Calculated properties

formula & method & remark & result \\
\hline
amorphous As34Ge27S39 & r2SCAN+rVV10 & a learned potential made the glass & density 3.748 g/cm³; Young's modulus 27.1 GPa; mean coordination 2.86; mean bond length 2.358 Å; formation energy -0.101 eV/atom \\
amorphous As44S56 & HSE06 & a learned potential made the glass & calculated gap without tail states 2.61 eV \\
amorphous Hf74Ge15Nb11 oxide & r2SCAN with HSE06's shift & a learned potential made the glass & calculated Tauc gap 4.64 eV; refractive index at 633 nm 2.044 \\
indium tin zinc oxide glass (Sn/(In+Sn+Zn) = 0.32, Zn/(In+Sn+Zn) = 0.23) & r2SCAN+rVV10 & a learned potential made the glass & density 6.518 g/cm³; Young's modulus 106 GPa; mean coordination of the cations 5.35; mean bond length 2.094 Å; formation energy -1.73 eV/atom \\
SnSiO$_x$ glass (Sn:Si = 78:22) & r²SCAN & a learned potential made the glass & static dielectric constant 12.2 \\
GeTeO$_x$ glass (Ge:Te = 10:90) & r²SCAN & a learned potential made the glass & static dielectric constant 21.4 \\
Hf$_{0.45}$Ti$_{0.24}$Si$_{0.23}$Al$_{0.08}$O$_x$ glass & r²SCAN & a learned potential made the glass & static dielectric constant 14.3 \\
silicon magnesium oxynitride glass (Si$_{0.7}$Mg$_{0.3}$O$_{1.258}$N$_{0.295}$) & r2SCAN+rVV10 & a learned potential made the glass & density 2.694 g/cm³; Young's modulus 102 GPa; mean coordination of the cations 4.17; mean bond length 1.782 Å; formation energy -2.56 eV/atom \\
Ge$_{0.68}$Si$_{0.27}$La$_{0.05}$O$_x$ glass & r²SCAN & a learned potential made the glass & static dielectric constant 5.89 \\
Ge$_{0.48}$Se$_{0.38}$Te$_{0.14}$ glass & r2SCAN with HSE06's shift & a learned potential made the glass; this method failed a lab check: Tauc gap, between like materials & calculated Tauc gap 0.847 eV \\
Ge$_{0.5}$Te$_{0.36}$Se$_{0.14}$ glass & r2SCAN with HSE06's shift & a learned potential made the glass & refractive index at 1550 nm 4.422 \\
amorphous Ge48Se45S7 & r2SCAN with HSE06's shift & a learned potential made the glass & refractive index at 1550 nm 3.490 \\
amorphous Zr56Hf44 oxide & r²SCAN & a learned potential made the glass & static dielectric constant 21.9 \\
Sn$_{0.52}$Zn$_{0.25}$Al$_{0.13}$W$_{0.1}$O$_x$ glass & r2SCAN with HSE06's shift & a learned potential made the glass & calculated Tauc gap 3.12 eV; refractive index at 633 nm 2.018 \\
HfTiO$_x$ glass (Hf:Ti = 77:23) & r2SCAN with HSE06's shift & a learned potential made the glass & calculated Tauc gap 4.24 eV; refractive index at 633 nm 2.181 \\
Si$_{0.77}$Mg$_{0.15}$Al$_{0.08}$O$_x$ glass & r2SCAN with HSE06's shift & a learned potential made the glass & calculated Tauc gap 6.67 eV; refractive index at 633 nm 1.497 \\